Calculated properties

compound  theory  remark  result
Fm-3m HfC(100) on P63/mcm Zr5Al3C(10-10)  r²SCAN+rVV10  -  work of separation 2.59 J/m²; shortest distance across 2.01 Å; contact potential -0.521 eV
cubic SrS(100)/tetragonal Cs2HgO2(001)  r²SCAN+rVV10  -  work of separation 0.543 J/m²; shortest distance across 2.68 Å; interface dipole 3.40 eV
rhombohedral Ag3AsSe3(11-20)/trigonal BaMg2P2(10-11), fit 2  r²SCAN+rVV10  -  work of separation 0.869 J/m²; shortest distance across 2.44 Å; interface dipole 1.49 eV
cubic InSb(110)/orthorhombic Sc2S3(001)  r²SCAN+rVV10  -  work of separation 0.327 J/m²; shortest distance across 2.71 Å; interface dipole -0.115 eV
Tl(0001) on YVO4(100)  r²SCAN+rVV10  this method failed a lab check: a work of adhesion's change between two substrates  work of separation 0.470 J/m²; work of adhesion (at most twice the metal's surface energy) 0.466 J/m²; contact angle 90.3 degrees
C15 NdMg2(110)/tetragonal CdSnAs2(110)  r²SCAN+rVV10  this method failed a lab check: work of separation  work of separation 2.14 J/m²
tetragonal AlInAs2(100) [zincblende (110)]/pyrochlore Gd2Ti2O7(110)  r²SCAN+rVV10  -  work of separation 0.478 J/m²; shortest distance across 1.76 Å; interface dipole 0.827 eV
monoclinic TaSb2(20-1)/fcc Au(100), fit 2  r²SCAN+rVV10  -  work of separation 1.81 J/m²; shortest distance across 2.60 Å; contact potential -0.167 eV
tetragonal KAgO(110)/hexagonal In2Se3(10-10)  r²SCAN+rVV10  -  work of separation 0.482 J/m²; shortest distance across 2.15 Å; interface dipole -2.50 eV
bcc Ta(110)/orthorhombic Cr3C2(001)  r²SCAN+rVV10  -  work of separation 5.75 J/m²; shortest distance across 2.30 Å; contact potential 0.203 eV
Cu(001) on LaOBr(001)  r²SCAN+rVV10  this method failed a lab check: a work of adhesion's change between two substrates  work of separation 0.440 J/m²; work of adhesion (at most twice the metal's surface energy) 0.437 J/m²; contact angle 142 degrees
Cmcm Hf3AlN(001) on Fdd2 Sr3P4(110)  r²SCAN+rVV10  this method failed a lab check: work of separation  work of separation 2.17 J/m²
trigonal BaMg2Sb2(0001)/hexagonal MoSe2(0001)  r²SCAN+rVV10  -  work of separation 0.390 J/m²; shortest distance across 2.89 Å; interface dipole 0.0320 eV
C49 ZrSi2(010)/tetragonal Ga2AsP(001) [zincblende (100)]  r²SCAN+rVV10  this method failed a lab check: work of separation  work of separation 2.11 J/m²
P63/mmc Re(10-11) on Cmcm Ta3N5(110)  r²SCAN+rVV10  this method failed a lab check: work of separation  work of separation 3.02 J/m²
trigonal BaMg2Sb2(0001)/orthorhombic Sc2S3(001)  r²SCAN+rVV10  -  work of separation 0.705 J/m²; shortest distance across 2.47 Å; interface dipole -0.303 eV
Ca(001) on Mo2C(110)  r²SCAN+rVV10  -  work of separation 2.37 J/m²; work of adhesion (at most twice the metal's surface energy) 1.10 J/m²; contact angle 0 degrees; spacing 1.84 Å
cubic NbC(100)/fcc Au(110), fit 2  r²SCAN+rVV10  -  work of separation 1.82 J/m²; shortest distance across 2.31 Å; contact potential -1.43 eV
fcc Au(111)/foordite SnNb2O6(11-1), fit 2  r²SCAN+rVV10  this method failed a lab check: work of separation  work of separation 0.600 J/m²
cubic PbS(100)/cubic CdS(100)  r²SCAN+rVV10  -  work of separation 0.645 J/m²; shortest distance across 2.64 Å; interface dipole -0.385 eV
Rh(001) on Sr-terminated SrZrO3(010)  r²SCAN+rVV10  this method failed a lab check: a work of adhesion's change between two substrates  work of separation 1.37 J/m²; work of adhesion (at most twice the metal's surface energy) 1.37 J/m²; contact angle 124 degrees
cubic Mo3Ga(110)/rhombohedral BaTiO3(11-20)  r²SCAN+rVV10  this method failed a lab check: work of separation  work of separation 2.10 J/m²
fcc Al(110)/cubic La2Hf2O7(110)  r²SCAN+rVV10  this method failed a lab check: work of separation  work of separation 0.991 J/m²
tetragonal AgTaF6(001)/HfO2(001) (Pbca)  r²SCAN+rVV10  -  work of separation 1.37 J/m²; shortest distance across 1.87 Å; interface dipole -1.33 eV